First-principles data

single V atom on freestanding 1H-MoS₂ monolayer with two adjacent S column vacancies (four S atoms missing) was studied in rev-vdW-DF2 on r2SCAN+rVV10 geometries (remark: not checked against measurements; assumes that the spin changes freely; leaving the opening costs more), where its out-of-plane migration barrier through the layer, starting at the deepest site equals 1.78 eV.
Within rev-vdW-DF2//r2SCAN+rVV10, HNEtMe adsorbed on hydroxylated monoclinic ZrO2(-111), with 4.5 bridging OH per nm² (adsorbed without dissociation, 0.75/nm²) (remark: not checked against measurements) is found to have an E_ad (negative values indicate attraction to the surface) of -1.20 eV.
A Zr atom (bonded to 4 Br, and to 3 O of the surface) of intact adsorbed ZrBr4 on hydroxylated α-Al₂O₃(0001) surface with 15.3 bridging OH groups per nm² (coverage = 0.73/nm2) was studied in PBEsol ΔSCF on r2SCAN+rVV10 geometries (remark: its lab check passed, but had no case like this; its calibration, in a metal, may not carry over; less sure for a transition metal in a compound), where its Zr 3d5/2 XPS peak position on a binding-energy scale zeroed at the adsorbate-free surface's vacuum level and calibrated with one measured line equals 185.93 eV.
The reaction N-H* + Ru(EtCp)2 → N-Ru(EtCp)* + EtCpH (Ru(EtCp)2 = bis(ethylcyclopentadienyl)ruthenium) on AlN(0001) with 3/4 ML NH₂ and 1/4 ML NH₃ on the top-layer Al atoms (1.00 nm² periodic slab, gas held at 10 Pa) was studied in transition-state theory on rev-vdW-DF2//r2SCAN+rVV10 (remark: this method missed its lab check on sticking probabilities; a lower path may exist; the polar slab has an unscreened field), where its decadic logarithm of the reverse reaction rate constant, k in s⁻¹, at 250 °C equals 12.5 and its log10 of the reaction probability per surface collision at 250 °C equals -30.8.
Sb substituting for Al in YAG (yttrium aluminum garnet) (at the 16a Wyckoff position, CN = 6 (O), d_avg = 1.92 Å, Δμ_i = 0 for all exchanged species, referenced to the pure elements) was studied in r2SCAN with HSE06 band edges (remark: not checked against measurements), where its midgap formation energy equals 5.52 eV and its equilibrium charge state for a mid-gap Fermi level equals 2 e.
Within DFT-r2SCAN, B2 ruthenium aluminide (remark: not checked against measurements) is found to have a ballistic-limit conductance per cross-sectional area, current crossing the (001) plane of 1.27 ×10¹⁵ S/m², a ballistic-limit conductance per cross-sectional area, current crossing the (110) plane of 1.36 ×10¹⁵ S/m², a ballistic-limit conductance per cross-sectional area, current crossing the (111) plane of 1.39 ×10¹⁵ S/m² and an average Sharvin conductance per unit area over all plane orientations of 1.35 ×10¹⁵ S/m².
A C atom (bonded to 3 H, and to 3 Cu of the surface) of intact adsorbed CH3 on adsorbate-free Cu(111) (coverage = 1.14/nm2) was studied in r2SCAN ΔSCF on r2SCAN+rVV10 geometries, where its C 1s core-level binding energy relative to E_F (calibrated against one experimental peak) equals 283.61 eV.
An O atom (bonded to 1 In and 2 Ga; 3.63 Å from the defect) at an O vacancy (charge +2; the missing O was bonded to 1 In, 1 Ga and 1 Zn; nearest metals Zn at 2.1 Å, Ga at 2.7 Å, In at 2.9 Å, Zn at 3.4 Å and Ga at 3.5 Å) in In-Ga-Zn oxide (amorphous, 1:2:1 metal atomic ratio) was studied in DFT-r2SCAN (remark: not checked against measurements; a learned potential made the glass; includes a lasting rearrangement of the glass; without the cell's charged background, about 0.2 eV higher per unit of positive charge; with the core hole its sign may differ), where its O 1s binding energy shift in the initial-state approximation, relative to the O mean in the pristine film equals -0.16 eV and its defect-induced initial-state shift in the O 1s binding energy of the same atom equals -0.23 eV.